compound  case  method  remark  relative energy of the parent bulk polymorph, referenced to bulk monoclinic P21/c [meV per cation]
freestanding (110)-oriented tetragonal HfO2 (P42/nmc) thin film with a thickness of 6 cation layers  2 O replaced with 2 NH per face per 26 Å² surface unit cell, indices based on a 3.6 × 3.6 × 5.2 Å unit cell  one-shot HSE06 on r²SCAN+rVV10 orbitals and geometries  not checked against measurements  155.5
slab model of the orthorhombic Pca21 ZrO2 (010) surface (free-standing, 4 cation layers)  polar axis along c, 2 O per surface replaced by 2 F each, per 27 Å² cell  HSE06 on r²SCAN+rVV10 geometries  not checked against measurements  62.7